Computed values

polar orthorhombic (Pca21) HfO2 with Co on 3.12% of the cation sites and compensating vacancies on 1.56% of the O sites, stress-free, one quasi-random Hf31CoO63 cell by r²SCAN (remark: not checked against measurements) → Hill bulk modulus 212 GPa, Hill shear modulus 110 GPa
amorphous 10:1:1 indium-gallium-zinc oxide, In atom (neighbours O at 2.12, 2.15, 2.21, 2.27, 2.29 and 2.38 Å; nearest metal In at 3.39 Å; 5.1 Å from the defect) at an O vacancy (charge +1; the missing O was bonded to 2 Ga and 1 Zn; nearest metals Ga at 1.8 Å, Ga at 1.9 Å, Zn at 2.1 Å, Ga at 3.2 Å and In at 3.5 Å) by LAK on r2SCAN geometries (remark: a learned potential made the glass; it may ionize in a larger cell; this form is never the stable one in HSE06) → net s spin on the atom (in its PAW sphere) 0.004 electrons, net p spin on the atom (in its PAW sphere) 0.001 electrons, net d spin on the atom (in its PAW sphere) 0.000 electrons
an O vacancy with added H near the interface of amorphous SiO2 on amorphous InGaZnO4 (model 2), 1.7 Å into the amorphous SiO2 from interface 1 by HSE06 (remark: one site in one model; the passivant doesn't stay bonded at the defect) → net spin moment (charge state +1) 0.00 μB, length of the H atom's shortest bond, to O (charge state +1) 0.964 Å, intrinsic atomic orbital (IAO) charge of the H atom (charge state +1) 0.39 e
amorphous 2:1:1 indium-gallium-zinc oxide, In atom (bonded to 5 O; 2.15 Å from the defect) at an O vacancy holding one H (charge -1; as H on metal; the missing O was bonded to 1 In, 1 Ga and 1 Zn; nearest metals In at 2.2 Å, In at 2.6 Å, Ga at 3.3 Å, Zn at 3.6 Å and Ga at 3.8 Å) by HSE06 on r2SCAN geometries (remark: such values missed their lab check, which had only other elements; a learned potential made the glass; it may ionize in a larger cell; metals trap two of the electrons, and in HSE06 such forms are almost never as stable as charge +1; includes a lasting rearrangement of the glass) → quadrupole coupling C_Q of ¹¹⁵In 321 MHz
rocksalt yttrium monosulfide, Fuchs–Sondheimer p = 0, no grain-boundary scattering, averaged over orientations by r2SCAN + spin-orbit coupling + a Boltzmann size-effect model (remark: not checked against measurements; its bulk resistivity comes from a calculation that missed its lab check) → square-wire resistivity at 295 K (5 nm wide) 43.1 μΩ cm, square-wire resistivity at 295 K (10 nm wide) 32.8 μΩ cm, square-wire resistivity at 295 K (20 nm wide) 28.0 μΩ cm, square-wire resistivity at 295 K (50 nm wide) 25.3 μΩ cm
pristine TiN (100) facet, C atom (bonded to 2 H, C and Ga) of intact adsorbed GaEt3, adsorbate coverage of 0.86 per nm² by r2SCAN ΔSCF on r2SCAN+rVV10 geometries (remark: its lab check passed, but had no case like this; the hole is probably overscreened in this small cell) → core-level C 1s binding energy (from the Fermi level, calibrated to one measured line) 284.79 eV
sulfur on the Si sublattice at the Σ11 (113)[1-10] symmetric tilt grain boundary in fluorite CoSi2, solute coverage of 1.07 nm⁻² by GGA-PBEsol (remark: not checked against measurements) → segregation energy from the same sort of site in bulk CoSi2 (negative if bound) (most stable site) -0.38 eV
MFM capacitor at 0 V (ferroelectric: tetragonal P4mm KNbO3 (001), both electrodes: Pd (001)), 17 cation planes thick, ending in NbO2, fcc Pd strained to fit the film, abrupt single-domain model by TASK on r2SCAN+rVV10 geometries (remark: not checked against measurements; sensitive to the k-mesh; carriers spilled into the film in r2SCAN+rVV10, so barriers and fields reflect a pinned band edge, not the interface) → out-of-plane electric field in the film (negative if it opposes the polarization) -1.4 MV/cm